Calculated properties

HSEsol gives KBH4 (P42/nmc) a computed energy band gap of 7.17 eV.
B3LYP gives cubic barium fluoride (Fm-3m) a computed energy band gap of 8.85 eV. Measurements on it find a band gap of 10.5 eV.